| Compound | Space group | Functional | Result |
|---|---|---|---|
| RbMnInF6 | Imma | PBE+U | lattice constant a 7.663 Å; lattice constant b 7.975 Å; lattice constant c 11.20 Å |
| orthorhombic NiCoFeMn | Pmm2 | DFT-PBEsol | lattice constant a 2.437 Å; lattice constant b 3.474 Å; lattice constant c 4.886 Å; density 9.168 g/cm³; mean distance to the nearest neighbour 2.396 Å; shortest distance from Co to its first shell of neighbours 2.409 Å |